{"formula": "Al2PbZrO6", "sg": "R3", "xc": "r²SCAN", "strong-absorption edge at α = 10 × 10⁴ cm⁻¹ [eV]": 3.971, "reflectance (589 nm) [%]": 14.97, "RI at 589 nm": 2.262, "optical constant k at λ = 589 nm": 0.000, "RI at 193 nm": 2.644, "optical constant k at λ = 193 nm": 0.981}
{"formula": "hexagonal SiO2", "sg": "P6_322", "case": "-0.8% [11-20] uniaxial strain", "xc": "TASK", "strong-absorption edge at α = 10 × 10⁴ cm⁻¹ [eV]": 10.83, "reflectance (589 nm) [%]": 2.412, "RI at 589 nm": 1.368, "optical constant k at λ = 589 nm": 0.000, "RI at 193 nm": 1.423, "optical constant k at λ = 193 nm": 0.000, "measured": "unstrained SiO2 (tridymite): refractive index 1.47 (at 589 nm)"}
{"formula": "Ca4Zr3O10", "sg": "I4/mmm", "case": "on the lattice of Sr4Zr3O10", "xc": "HSE", "strong-absorption edge at α = 10 × 10⁴ cm⁻¹ [eV]": 5.695, "reflectance (589 nm) [%]": 10.58, "RI at 589 nm": 1.964, "optical constant k at λ = 589 nm": 0.000, "RI at 193 nm": 2.765, "optical constant k at λ = 193 nm": 0.558}
{"formula": "triclinic BaAu2SiS3Se", "sg": "P1", "xc": "HSE", "strong-absorption edge at α = 10 × 10⁴ cm⁻¹ [eV]": 3.378, "reflectance (589 nm) [%]": 19.95, "RI at 589 nm": 2.614, "optical constant k at λ = 589 nm": 0.000, "RI at 193 nm": 2.339, "optical constant k at λ = 193 nm": 1.695}
{"formula": "Ag2CdSiS2Se2", "sg": "C2", "case": "-1.6% biaxial strain in the (001) plane", "xc": "HSE", "strong-absorption edge at α = 10 × 10⁴ cm⁻¹ [eV]": 3.386, "reflectance (589 nm) [%]": 19.45, "RI at 589 nm": 2.572, "optical constant k at λ = 589 nm": 0.110, "RI at 193 nm": 2.276, "optical constant k at λ = 193 nm": 1.435}
{"formula": "monoclinic ordered ZnInAsSe0.5S0.5", "sg": "Pm", "case": "shear strain of +1.12% between the [100] and [010] directions", "xc": "HSE", "strong-absorption edge at α = 10 × 10⁴ cm⁻¹ [eV]": 2.727, "reflectance (589 nm) [%]": 25.77, "RI at 589 nm": 3.050, "optical constant k at λ = 589 nm": 0.180, "RI at 193 nm": 1.935, "optical constant k at λ = 193 nm": 2.346}
{"formula": "rhombohedral MgB2GeO6", "sg": "R-3", "case": "at p = 4 GPa", "xc": "GGA-PBEsol", "strong-absorption edge at α = 10 × 10⁴ cm⁻¹ [eV]": 5.746, "reflectance (589 nm) [%]": 9.376, "RI at 589 nm": 1.883, "optical constant k at λ = 589 nm": 0.000, "RI at 193 nm": 2.301, "optical constant k at λ = 193 nm": 0.304}
{"formula": "CaMgGe", "sg": "P-62m", "case": "+2.4% uniaxial strain along [0001], other dimensions held", "xc": "HSE", "strong-absorption edge at α = 10 × 10⁴ cm⁻¹ [eV]": 1.648, "reflectance (589 nm) [%]": 59.46, "RI at 589 nm": 5.229, "optical constant k at λ = 589 nm": 3.576, "RI at 193 nm": 0.927, "optical constant k at λ = 193 nm": 1.961}
{"formula": "monoclinic Pb2HgO2Cl2", "sg": "C2/m", "case": "+1.2% biaxial strain parallel to (010)", "xc": "HSE", "strong-absorption edge at α = 10 × 10⁴ cm⁻¹ [eV]": 4.073, "reflectance (589 nm) [%]": 15.02, "RI at 589 nm": 2.265, "optical constant k at λ = 589 nm": 0.000, "RI at 193 nm": 2.233, "optical constant k at λ = 193 nm": 1.296}
{"formula": "cubic La3Cu3Sb4", "sg": "I-43d", "case": "at p = 6 GPa", "xc": "HSEsol", "strong-absorption edge at α = 10 × 10⁴ cm⁻¹ [eV]": 1.357, "reflectance (589 nm) [%]": 54.80, "RI at 589 nm": 4.638, "optical constant k at λ = 589 nm": 3.043, "RI at 193 nm": 1.440, "optical constant k at λ = 193 nm": 2.502}
{"formula": "orthorhombic AgCNSe", "sg": "Pnnm", "xc": "DD-r2SCANH", "strong-absorption edge at α = 10 × 10⁴ cm⁻¹ [eV]": 4.596, "reflectance (589 nm) [%]": 10.52, "RI at 589 nm": 1.960, "optical constant k at λ = 589 nm": 0.000, "RI at 193 nm": 2.554, "optical constant k at λ = 193 nm": 1.199}
{"formula": "tetragonal CuGa4AlTe8", "sg": "P-42m", "case": "under uniaxial strain of +3% in the [001] direction, other dimensions fixed", "xc": "HSE", "strong-absorption edge at α = 10 × 10⁴ cm⁻¹ [eV]": 2.482, "reflectance (589 nm) [%]": 27.62, "RI at 589 nm": 3.189, "optical constant k at λ = 589 nm": 0.275, "RI at 193 nm": 1.804, "optical constant k at λ = 193 nm": 2.388}
{"formula": "tetragonal K2CdGeSe4", "sg": "I-4", "xc": "GGA-PBEsol", "strong-absorption edge at α = 10 × 10⁴ cm⁻¹ [eV]": 2.323, "reflectance (589 nm) [%]": 25.57, "RI at 589 nm": 3.042, "optical constant k at λ = 589 nm": 0.100, "RI at 193 nm": 1.781, "optical constant k at λ = 193 nm": 1.800}
{"formula": "monoclinic Cu2SiSe3", "sg": "Cc", "xc": "MS1", "strong-absorption edge at α = 10 × 10⁴ cm⁻¹ [eV]": 1.611, "reflectance (589 nm) [%]": 31.07, "RI at 589 nm": 3.333, "optical constant k at λ = 589 nm": 0.753, "RI at 193 nm": 2.452, "optical constant k at λ = 193 nm": 1.808}
{"formula": "hexagonal SrO", "sg": "P6_3/mmc", "xc": "r²SCAN", "strong-absorption edge at α = 10 × 10⁴ cm⁻¹ [eV]": 4.253, "reflectance (589 nm) [%]": 10.77, "RI at 589 nm": 1.977, "optical constant k at λ = 589 nm": 0.000, "RI at 193 nm": 1.786, "optical constant k at λ = 193 nm": 0.942, "measured": "SrO (rock-salt, Fm-3m): refractive index 1.88 (at 535 nm)"}
{"formula": "tetragonal Ca2TeSe2", "sg": "I4/mmm", "xc": "PBE0", "strong-absorption edge at α = 10 × 10⁴ cm⁻¹ [eV]": 3.003, "reflectance (589 nm) [%]": 23.55, "RI at 589 nm": 2.885, "optical constant k at λ = 589 nm": 0.000, "RI at 193 nm": 1.866, "optical constant k at λ = 193 nm": 1.504}